Calculated properties

1. La4RuSe3 (P2/c): r²SCAN+rVV10 volume 28.4 Å³/atom
2. Cr6CN (P-1): r²SCAN volume 11.3 Å³/atom
3. Pd2PtAu6 (C2/m): r²SCAN volume 16.8 Å³/atom
4. La2Ir3PdGa4 (P-4m2): r²SCAN volume 19.0 Å³/atom